Compound  Space group  Functional  Net magnetic moment [μB per atom]
Mg1 Pd1 Zn1  #129  PBEsol  0.00
CsIO3  R3m  r2SCAN+rVV10  0.00
Bi1 Cl2 Lu2  #164  r2SCAN+rVV10  0.00
B1 F4 K1  #141  r2SCAN+rVV10  0.00
B1 Cl3 Sc3  #221  r2SCAN  0.00
In2Ge3O2  P-421m  r2SCAN  0.00
In1 O3 Sb1  #148  r2SCAN  0.00
O2 S2 Sb2 Sr1  #12  r2SCAN+rVV10  0.00